crystal, space group, case, theory, remark, result
Al5P3Se3, Pmm2, n-type carriers, r2SCAN+SOC, -, Seebeck coefficient S at T = 300 K and doping concentration 1e+18 cm⁻³ -392 uV/K; Seebeck coefficient S at T = 300 K and doping concentration 1e+19 cm⁻³ -210 uV/K; Seebeck coefficient S at T = 300 K and doping concentration 1e+20 cm⁻³ -89 uV/K; Seebeck coefficient S at T = 300 K and doping concentration 1e+21 cm⁻³ -28 uV/K
F5InSr, C2/c, free holes, r2SCAN+SOC, "The holes are so heavy that they may hop rather than move in bands, which the calculation assumes", Seebeck coefficient S at T = 300 K and doping concentration 1e+18 cm⁻³ 810 uV/K; Seebeck coefficient S at T = 300 K and doping concentration 1e+19 cm⁻³ 612 uV/K; Seebeck coefficient S at T = 300 K and doping concentration 1e+20 cm⁻³ 414 uV/K; Seebeck coefficient S at T = 300 K and doping concentration 1e+21 cm⁻³ 224 uV/K
Ba2BiO6V, Cmc21, free holes, HSE06+SOC, -, Seebeck coefficient S at T = 300 K and doping concentration 1e+18 cm⁻³ 702 uV/K; Seebeck coefficient S at T = 300 K and doping concentration 1e+19 cm⁻³ 503 uV/K; Seebeck coefficient S at T = 300 K and doping concentration 1e+20 cm⁻³ 304 uV/K; Seebeck coefficient S at T = 300 K and doping concentration 1e+21 cm⁻³ 103 uV/K
keatite (SiO2), P43212, electrons, r2SCAN+SOC, -, Seebeck coefficient S at T = 300 K and doping concentration 1e+18 cm⁻³ -411 uV/K; Seebeck coefficient S at T = 300 K and doping concentration 1e+19 cm⁻³ -219 uV/K; Seebeck coefficient S at T = 300 K and doping concentration 1e+20 cm⁻³ -71 uV/K
Cu2HgS2Se2Sn, Fmm2, n-type carriers, HSE06+SOC, -, Seebeck coefficient S at T = 300 K and doping concentration 1e+18 cm⁻³ -198 uV/K; Seebeck coefficient S at T = 300 K and doping concentration 1e+19 cm⁻³ -68 uV/K; Seebeck coefficient S at T = 300 K and doping concentration 1e+20 cm⁻³ -25 uV/K
LiH4IO6·H2O, P-1, free holes, HSE06+SOC, -, Seebeck coefficient S at T = 300 K and doping concentration 1e+18 cm⁻³ 681 uV/K; Seebeck coefficient S at T = 300 K and doping concentration 1e+19 cm⁻³ 483 uV/K; Seebeck coefficient S at T = 300 K and doping concentration 1e+20 cm⁻³ 288 uV/K; Seebeck coefficient S at T = 300 K and doping concentration 1e+21 cm⁻³ 108 uV/K
alpha-quartz-type GaAsO4, P3121, holes, r2SCAN+SOC, "The holes are so heavy that they may hop rather than move in bands, which the calculation assumes", Seebeck coefficient S at T = 300 K and doping concentration 1e+18 cm⁻³ 842 uV/K; Seebeck coefficient S at T = 300 K and doping concentration 1e+19 cm⁻³ 644 uV/K; Seebeck coefficient S at T = 300 K and doping concentration 1e+20 cm⁻³ 445 uV/K; Seebeck coefficient S at T = 300 K and doping concentration 1e+21 cm⁻³ 244 uV/K
phenakite-type Li2MoO4, -, free holes, r2SCAN+SOC, "The holes are so heavy that they may hop rather than move in bands, which the calculation assumes", Seebeck coefficient S at T = 300 K and doping concentration 1e+18 cm⁻³ 761 uV/K; Seebeck coefficient S at T = 300 K and doping concentration 1e+19 cm⁻³ 563 uV/K; Seebeck coefficient S at T = 300 K and doping concentration 1e+20 cm⁻³ 364 uV/K; Seebeck coefficient S at T = 300 K and doping concentration 1e+21 cm⁻³ 161 uV/K
CaTiTeO6, P312, holes, r2SCAN+SOC, "The holes are so heavy that they may hop rather than move in bands, which the calculation assumes", Seebeck coefficient S at T = 300 K and doping concentration 1e+18 cm⁻³ 788 uV/K; Seebeck coefficient S at T = 300 K and doping concentration 1e+19 cm⁻³ 590 uV/K; Seebeck coefficient S at T = 300 K and doping concentration 1e+20 cm⁻³ 392 uV/K; Seebeck coefficient S at T = 300 K and doping concentration 1e+21 cm⁻³ 195 uV/K
O6PtY2Zn, P21/c, free holes, r2SCAN+SOC, -, Seebeck coefficient S at T = 300 K and doping concentration 1e+18 cm⁻³ 627 uV/K; Seebeck coefficient S at T = 300 K and doping concentration 1e+19 cm⁻³ 430 uV/K; Seebeck coefficient S at T = 300 K and doping concentration 1e+20 cm⁻³ 242 uV/K; Seebeck coefficient S at T = 300 K and doping concentration 1e+21 cm⁻³ 89 uV/K
Ba2Bi2O5, P21/c, free holes, r2SCAN+SOC, -, Seebeck coefficient S at T = 300 K and doping concentration 1e+18 cm⁻³ 580 uV/K; Seebeck coefficient S at T = 300 K and doping concentration 1e+19 cm⁻³ 384 uV/K; Seebeck coefficient S at T = 300 K and doping concentration 1e+20 cm⁻³ 205 uV/K; Seebeck coefficient S at T = 300 K and doping concentration 1e+21 cm⁻³ 88 uV/K
NaZn(CO3)(OH), Pc, n-type carriers, HSE06+SOC, -, Seebeck coefficient S at T = 300 K and doping concentration 1e+18 cm⁻³ -411 uV/K; Seebeck coefficient S at T = 300 K and doping concentration 1e+19 cm⁻³ -220 uV/K; Seebeck coefficient S at T = 300 K and doping concentration 1e+20 cm⁻³ -72 uV/K
F5OSn2, C2/m, free holes, HSE06+SOC, -, Seebeck coefficient S at T = 300 K and doping concentration 1e+18 cm⁻³ 709 uV/K; Seebeck coefficient S at T = 300 K and doping concentration 1e+19 cm⁻³ 511 uV/K; Seebeck coefficient S at T = 300 K and doping concentration 1e+20 cm⁻³ 314 uV/K; Seebeck coefficient S at T = 300 K and doping concentration 1e+21 cm⁻³ 125 uV/K
PS2Se2Y, P-1, free holes, HSE06+SOC, -, Seebeck coefficient S at T = 300 K and doping concentration 1e+18 cm⁻³ 625 uV/K; Seebeck coefficient S at T = 300 K and doping concentration 1e+19 cm⁻³ 428 uV/K; Seebeck coefficient S at T = 300 K and doping concentration 1e+20 cm⁻³ 237 uV/K; Seebeck coefficient S at T = 300 K and doping concentration 1e+21 cm⁻³ 80 uV/K
H5As3O10, P-1, holes, r2SCAN+SOC, "The holes are so heavy that they may hop rather than move in bands, which the calculation assumes", Seebeck coefficient S at T = 300 K and doping concentration 1e+18 cm⁻³ 762 uV/K; Seebeck coefficient S at T = 300 K and doping concentration 1e+19 cm⁻³ 564 uV/K; Seebeck coefficient S at T = 300 K and doping concentration 1e+20 cm⁻³ 366 uV/K; Seebeck coefficient S at T = 300 K and doping concentration 1e+21 cm⁻³ 170 uV/K
Bi2SSe2, Immm, free holes, r2SCAN+SOC, "The undoped crystal's own electrons and holes change the coefficient by 10 μV/K or more up to 10¹⁹ per cm³ at 300 K, up to 10²⁰ at 600 K and up to 10²⁰ at 900 K, and the second set's often at heavier doping and lower temperature too. Those values, of which some even have their sign reversed, hang on the gap, and on giving electrons and holes the same relaxation time. r2SCAN usually makes a gap too narrow. HSE06 gives these bands a gap of 0.10 eV", Seebeck coefficient S at T = 300 K and doping concentration 1e+18 cm⁻³ 89 uV/K; Seebeck coefficient S at T = 300 K and doping concentration 1e+19 cm⁻³ 222 uV/K; Seebeck coefficient S at T = 300 K and doping concentration 1e+20 cm⁻³ 119 uV/K; Seebeck coefficient S at T = 300 K and doping concentration 1e+21 cm⁻³ 47 uV/K
B1 NY, -, n-type carriers, r2SCAN+SOC, "The undoped crystal's own electrons and holes change the coefficient by 10 μV/K or more up to 10¹⁸ per cm³ at 600 K and up to 10¹⁹ at 900 K, and the second set's often at heavier doping and lower temperature too. Those values hang on the gap, and on giving electrons and holes the same relaxation time. r2SCAN usually makes a gap too narrow. HSE06 gives these bands a gap of 1.07 eV", Seebeck coefficient S at T = 300 K and doping concentration 1e+18 cm⁻³ -435 uV/K; Seebeck coefficient S at T = 300 K and doping concentration 1e+19 cm⁻³ -243 uV/K; Seebeck coefficient S at T = 300 K and doping concentration 1e+20 cm⁻³ -86 uV/K; Seebeck coefficient S at T = 300 K and doping concentration 1e+21 cm⁻³ -22 uV/K
InPO4·H2O, P-1, holes, HSE06+SOC, "The holes are so heavy that they may hop rather than move in bands, which the calculation assumes", Seebeck coefficient S at T = 300 K and doping concentration 1e+18 cm⁻³ 728 uV/K; Seebeck coefficient S at T = 300 K and doping concentration 1e+19 cm⁻³ 530 uV/K; Seebeck coefficient S at T = 300 K and doping concentration 1e+20 cm⁻³ 334 uV/K; Seebeck coefficient S at T = 300 K and doping concentration 1e+21 cm⁻³ 150 uV/K
AlNaSe2, I4/mcm, n-type carriers, r2SCAN+SOC, -, Seebeck coefficient S at T = 300 K and doping concentration 1e+18 cm⁻³ -298 uV/K; Seebeck coefficient S at T = 300 K and doping concentration 1e+19 cm⁻³ -124 uV/K; Seebeck coefficient S at T = 300 K and doping concentration 1e+20 cm⁻³ -32 uV/K
Sc2GaF9, P-3m1, holes, HSE06+SOC, -, Seebeck coefficient S at T = 300 K and doping concentration 1e+18 cm⁻³ 812 uV/K; Seebeck coefficient S at T = 300 K and doping concentration 1e+19 cm⁻³ 614 uV/K; Seebeck coefficient S at T = 300 K and doping concentration 1e+20 cm⁻³ 415 uV/K; Seebeck coefficient S at T = 300 K and doping concentration 1e+21 cm⁻³ 218 uV/K
BiCuF2S, Cmcm, n-type carriers, r2SCAN+SOC, -, Seebeck coefficient S at T = 300 K and doping concentration 1e+18 cm⁻³ -433 uV/K; Seebeck coefficient S at T = 300 K and doping concentration 1e+19 cm⁻³ -241 uV/K; Seebeck coefficient S at T = 300 K and doping concentration 1e+20 cm⁻³ -87 uV/K; Seebeck coefficient S at T = 300 K and doping concentration 1e+21 cm⁻³ -34 uV/K
O5Sc2Ti, Cmc21, free holes, r2SCAN+SOC, -, Seebeck coefficient S at T = 300 K and doping concentration 1e+18 cm⁻³ 628 uV/K; Seebeck coefficient S at T = 300 K and doping concentration 1e+19 cm⁻³ 431 uV/K; Seebeck coefficient S at T = 300 K and doping concentration 1e+20 cm⁻³ 243 uV/K; Seebeck coefficient S at T = 300 K and doping concentration 1e+21 cm⁻³ 100 uV/K
SrCaSb, I4/mmm, holes, HSE06+SOC, -, Seebeck coefficient S at T = 300 K and doping concentration 1e+18 cm⁻³ 660 uV/K; Seebeck coefficient S at T = 300 K and doping concentration 1e+19 cm⁻³ 462 uV/K; Seebeck coefficient S at T = 300 K and doping concentration 1e+20 cm⁻³ 266 uV/K; Seebeck coefficient S at T = 300 K and doping concentration 1e+21 cm⁻³ 79 uV/K
In3LaTe6Y2, C2/m, free holes, HSE06+SOC, -, Seebeck coefficient S at T = 300 K and doping concentration 1e+18 cm⁻³ 256 uV/K; Seebeck coefficient S at T = 300 K and doping concentration 1e+19 cm⁻³ 97 uV/K; Seebeck coefficient S at T = 300 K and doping concentration 1e+20 cm⁻³ 26 uV/K